Computed values

Crystal & Symmetry & Case & Method & Remark & Result \\
\hline
rhombohedral PbCdTe$_{2}$ & R3m, No. 160 & - & PBE+D3(BJ) & - & directionally averaged hole effective mass (harmonic mean) 0.387 m₀ \\
monoclinic ordered W$_{0.5}$Mo$_{0.5}$SSe & Cm, No. 8 & under biaxial strain of -1.5% in the (100) plane & PBE+D3(BJ) & - & directionally averaged hole effective mass (harmonic mean) 0.871 m₀; strain energy 7.042 meV per atom; average in-plane stress (tensile positive) -4.015 GPa \\
NaLiHgTe2 & P-4m2 & - & PBE+D3(BJ) & - & directionally averaged hole effective mass (harmonic mean) 0.197 m₀ \\
monoclinic ordered Sc$_{0.5}$In$_{0.25}$Al$_{0.25}$N & C2/m, No. 12 & - & DFT (PBE) & - & directionally averaged hole effective mass (harmonic mean) 0.659 m₀ \\
Cd2Zn2S3Se & R3m & -1.5% uniaxial strain along [0001] & r2SCAN meta-GGA & - & directionally averaged hole effective mass (harmonic mean) 0.440 m₀; strain energy 1.657 meV per atom; uniaxial stress (tension positive) -1.409 GPa \\
polar orthorhombic HfO$_{2}$ & Pca2$_{1}$, No. 29 & (010)-plane biaxial strain: +2.4%, cell clamped out of plane & DFT (PBEsol) & - & directionally averaged hole effective mass (harmonic mean) 2.092 m₀; strain energy 18.10 meV per atom; average in-plane stress (tensile positive) 10.50 GPa \\
tetragonal ordered SnHf$_{0.5}$Ti$_{0.5}$O$_{3}$ & P4/mmm, No. 123 & - & r2SCAN meta-GGA & - & directionally averaged hole effective mass (harmonic mean) 0.367 m₀ \\
orthorhombic CdZn$_{2}$Te$_{3}$ & C222$_{1}$, No. 20 & under biaxial strain of +2.25% in the (100) plane & revPBE+D3 & - & directionally averaged hole effective mass (harmonic mean) 0.196 m₀; strain energy 4.012 meV per atom; average in-plane stress (tensile positive) 0.880 GPa \\
WMoS3Se & P3m1 & +2.4% biaxial strain in the (0001) plane & r²SCAN+D3(BJ) & - & directionally averaged hole effective mass (harmonic mean) 0.642 m₀; strain energy 17.63 meV per atom; average in-plane stress (tensile positive) 6.266 GPa \\
orthorhombic PbBiFeTiO$_{6}$ & Imm2, No. 44 & under biaxial strain of +3% in the (001) plane & r2SCAN meta-GGA & doubtful & directionally averaged hole effective mass (harmonic mean) 1.828 m₀ \\
monoclinic Y$_{2}$HfTiO$_{7}$ & Cm, No. 8 & - & DFT (PBE) & - & directionally averaged hole effective mass (harmonic mean) 4.099 m₀ \\
Pb2TiSnO6 & P4/mmm & - & DFT (PBEsol) & doubtful & directionally averaged hole effective mass (harmonic mean) 0.486 m₀ \\
trigonal CdZn$_{2}$S$_{3}$ & P3m1, No. 156 & (0001)-plane biaxial strain: +1.6%, cell clamped out of plane & mBJ & - & directionally averaged hole effective mass (harmonic mean) 0.807 m₀ \\
GeSi2N4 & Pm & - & GFN1-xTB (tight binding) & - & directionally averaged hole effective mass (harmonic mean) 1.974 m₀ \\
hexagonal YAlN$_{2}$ & P$\bar{6}$m2, No. 187 & - & DFT (PBE) & - & directionally averaged hole effective mass (harmonic mean) 0.218 m₀ \\
rhombohedral ordered Sn$_{0.125}$Si$_{0.875}$C & R3m, No. 160 & uniaxial strain ∥ [0001]: -0.5% & DFT (PBE) & doubtful: the gap is so narrow that the bands may be inverted & directionally averaged hole effective mass (harmonic mean) 0.619 m₀ \\
rhombohedral HfGe$_{4}$SiN$_{8}$ & R3m, No. 160 & - & DFT-LDA & - & directionally averaged hole effective mass (harmonic mean) 0.786 m₀ \\
rhombohedral LaBiCr$_{2}$O$_{6}$ & R3, No. 146 & at a pressure of 5 GPa & DFT (PBE) & - & directionally averaged hole effective mass (harmonic mean) 3.589 m₀; largest atomic spin magnetic moment 2.233 Bohr magnetons \\
hexagonal K$_{6}$ZnS$_{4}$ & P6$_{3}$mc, No. 186 & [11$\bar{2}$0] axis strained by +1.5%, remaining dimensions unchanged & r2SCAN meta-GGA & doubtful & directionally averaged hole effective mass (harmonic mean) 1.557 m₀ \\
PbZnO2 & P4mm & - & rVV10 & doubtful & directionally averaged hole effective mass (harmonic mean) 0.884 m₀ \\
rhombohedral ScSbSTe$_{2}$ & R3m, No. 160 & - & PBE+D3(BJ) & - & directionally averaged hole effective mass (harmonic mean) 0.230 m₀; G$_{H}$ 22.39 GPa; Young's modulus E in the Hill approximation 55.66 GPa; stiffness matrix element C11 78.26 GPa; stiffness matrix element C12 27.02 GPa \\
α-Ga$_{2}$O$_{3}$ & R$\bar{3}$c, No. 167 & uniaxial strain ∥ [0001]: -1% & DFT (PBEsol) & - & directionally averaged hole effective mass (harmonic mean) 1.408 m₀; strain energy 0.941 meV per atom; uniaxial stress (tension positive) -2.790 GPa \\
rhombohedral ScBiAl$_{2}$O$_{6}$ & R3, No. 146 & using the ScInAl$_{2}$O$_{6}$ cell parameters & DFT (PBEsol) & - & directionally averaged hole effective mass (harmonic mean) 1.498 m₀ \\
orthorhombic Cd$_{2}$ZnTe$_{3}$ & Cmc2$_{1}$, No. 36 & under biaxial strain of +2% in the (010) plane & DFT (PBEsol) & - & directionally averaged hole effective mass (harmonic mean) 0.168 m₀; strain energy 5.151 meV per atom; average in-plane stress (tensile positive) 1.369 GPa \\